Computed values

TiNbO₄ (Pmma), (100) slab, 3.9 Å thick by r²SCAN -> mean distance to the nearest neighbour 1.858 Å, distance between the film's outermost nuclei 2.467 Å, shortest distance between two atoms 1.821 Å